compound & method & remark & result \\
\hline
P63/mmc Hf(10-11) on Fm-3m MgO(100) & r2SCAN+rVV10 & this method failed a lab check: work of separation & W$_{sep}$ 1.43 J/m^2 \\
SrRuO$_3$(010)/BeTe(100) stack, lattice match 2 & r2SCAN+rVV10 & this method failed a lab check: work of separation & W$_{sep}$ 2.30 J/m^2 \\
film of TiN(001) on N-terminated ε-Fe2N-type Ta$_2$N($\bar{1}$2$\bar{1}$1) & r2SCAN+rVV10 & - & W$_{sep}$ 2.35 J/m^2; min(W$_{sep}$, 2γ_metal) 2.35 J/m^2; θ$_c$ 71.4 deg; interfacial separation 1.69 angstrom \\
Ag(111)/ZrGe$_2$(021) stack & r2SCAN+rVV10 & - & W$_{sep}$ 1.82 J/m^2; minimum distance across the interface d$_{min}$ 2.50 angstrom; contact potential difference Φ(Ag) − Φ(ZrGe$_2$) -0.178 eV \\
LiBr(100)/CaZn$_2$P$_2$(10$\bar{1}$1) stack & r2SCAN+rVV10 & - & W$_{sep}$ 0.523 J/m^2; minimum distance across the interface d$_{min}$ 2.61 angstrom; interfacial dipole energy 0.0348 eV \\
MoP(10$\bar{1}$1)/MgCl$_2$(0001) stack & r2SCAN+rVV10 & this method failed a lab check: work of separation & W$_{sep}$ 0.337 J/m^2 \\
CaF$_2$(111)/MgAl$_2$Se$_4$(0001) stack & r2SCAN+rVV10 & - & W$_{sep}$ 0.337 J/m^2; minimum distance across the interface d$_{min}$ 3.30 angstrom; interfacial dipole energy 0.278 eV \\
P63mc AlN(10-10) on P63/mmc AgAlO2(11-20) & r2SCAN+rVV10 & - & W$_{sep}$ 2.55 J/m^2; minimum distance across the interface d$_{min}$ 1.83 angstrom; interfacial dipole energy 0.723 eV \\
Ta$_2$N(0001)/4H SiC(10$\bar{1}$0) stack, lattice match 2 & r2SCAN+rVV10 & this method failed a lab check: work of separation & W$_{sep}$ 4.56 J/m^2 \\
Na(100)/BeO(10$\bar{1}$0) stack & r2SCAN+rVV10 & this method failed a lab check: work of separation & W$_{sep}$ 0.522 J/m^2 \\
TlBiTe$_2$(10$\bar{1}$4)/InGaP$_2$(112) [zincblende (110)] stack & r2SCAN+rVV10 & - & W$_{sep}$ 0.476 J/m^2; minimum distance across the interface d$_{min}$ 2.51 angstrom; interfacial dipole energy -0.588 eV \\
P42/mnm MgF2(110) on I41/amd ScVO4(100) & r2SCAN+rVV10 & - & W$_{sep}$ 0.919 J/m^2; minimum distance across the interface d$_{min}$ 2.01 angstrom; interfacial dipole energy 0.0590 eV \\
Fm-3m Al(100) on Fd-3m Ti2C(100), fit 2 & r2SCAN+rVV10 & - & W$_{sep}$ 2.79 J/m^2; minimum distance across the interface d$_{min}$ 2.04 angstrom; contact potential difference Φ(Al) − Φ(Ti$_2$C) 0.368 eV \\
CdF$_2$(110)/AlP(100) stack, lattice match 4 & r2SCAN+rVV10 & - & W$_{sep}$ 2.23 J/m^2; minimum distance across the interface d$_{min}$ 1.72 angstrom; interfacial dipole energy -0.788 eV \\
Ti$_5$Si$_4$(100)/Li$_2$S(111) stack & r2SCAN+rVV10 & this method failed a lab check: work of separation & W$_{sep}$ 1.13 J/m^2 \\
MgF$_2$(110)/RbCaF$_3$(100) stack & r2SCAN+rVV10 & - & W$_{sep}$ 1.04 J/m^2; minimum distance across the interface d$_{min}$ 1.97 angstrom; interfacial dipole energy 2.45 eV \\
monoclinic BiVO$_4$(010)/LiCl(100) stack & r2SCAN+rVV10 & - & W$_{sep}$ 0.687 J/m^2; minimum distance across the interface d$_{min}$ 2.02 angstrom; interfacial dipole energy 0.121 eV \\
Os(0001) on TaC(001) (rock salt structure) & r2SCAN+rVV10 & - & W$_{sep}$ 3.82 J/m^2; min(W$_{sep}$, 2γ_metal) 3.82 J/m^2; θ$_c$ 87.2 deg; interfacial separation 2.12 angstrom \\
Pn-3m Ag2O(110) on P3221 SiO2(01-11) & r2SCAN+rVV10 & - & W$_{sep}$ 1.60 J/m^2; minimum distance across the interface d$_{min}$ 1.61 angstrom; interfacial dipole energy -1.34 eV \\
SnF$_4$(001)/MoSe$_2$(0001) stack & r2SCAN+rVV10 & - & W$_{sep}$ 0.239 J/m^2; minimum distance across the interface d$_{min}$ 3.09 angstrom; interfacial dipole energy 1.70 eV \\
Cmcm YGe3(001) on P-3m1 CaMg2Sb2(0001) & r2SCAN+rVV10 & this method failed a lab check: work of separation & W$_{sep}$ 0.996 J/m^2 \\
film of Fe(110) on Ta-terminated TaN(10$\bar{1}$1) (tungsten carbide type) & r2SCAN+rVV10 & - & W$_{sep}$ 4.53 J/m^2; min(W$_{sep}$, 2γ_metal) 4.53 J/m^2; θ$_c$ 53.4 deg; interfacial separation 2.18 angstrom \\
cubic PbTiO$_3$(110)/CuInS$_2$(110) stack & r2SCAN+rVV10 & - & W$_{sep}$ 1.22 J/m^2; minimum distance across the interface d$_{min}$ 2.20 angstrom; interfacial dipole energy -1.17 eV \\
cubic CdS(110)/orthorhombic SrZrO$_3$(001) stack & r2SCAN+rVV10 & - & W$_{sep}$ 1.17 J/m^2; minimum distance across the interface d$_{min}$ 2.32 angstrom; interfacial dipole energy 0.940 eV \\
BeS(100)/TbN(100) stack & r2SCAN+rVV10 & - & W$_{sep}$ 2.00 J/m^2; minimum distance across the interface d$_{min}$ 1.62 angstrom; interfacial dipole energy 2.13 eV \\
P-3m1 BaMg2As2(0001) on P-3m1 SrMg2As2(0001), fit 3 & r2SCAN+rVV10 & - & W$_{sep}$ 1.64 J/m^2; minimum distance across the interface d$_{min}$ 2.70 angstrom; interfacial dipole energy -0.0885 eV \\
Ta$_2$C(0001)/AlN(0001)A stack, lattice match 2 & r2SCAN+rVV10 & this method failed a lab check: work of separation & W$_{sep}$ 4.64 J/m^2 \\
Fm-3m Al(111) on R-3c InF3(01-12), fit 2 & r2SCAN+rVV10 & this method failed a lab check: work of separation & W$_{sep}$ 1.51 J/m^2 \\
CaS(100)/FeSe$_2$(101) stack & r2SCAN+rVV10 & - & W$_{sep}$ 0.696 J/m^2; minimum distance across the interface d$_{min}$ 2.88 angstrom; interfacial dipole energy -1.11 eV \\
RbErS$_2$(10$\bar{1}$1)/AlN(10$\bar{1}$0) stack & r2SCAN+rVV10 & - & W$_{sep}$ 0.822 J/m^2; minimum distance across the interface d$_{min}$ 2.23 angstrom; interfacial dipole energy -2.08 eV \\
R-3m MoB2(01-12) on P63mc InN(10-10) & r2SCAN+rVV10 & this method failed a lab check: work of separation & W$_{sep}$ 3.08 J/m^2 \\
IrGe(001)/AlGaN$_2$(100) [wurtzite (11-20)] stack & r2SCAN+rVV10 & this method failed a lab check: work of separation & W$_{sep}$ 2.26 J/m^2 \\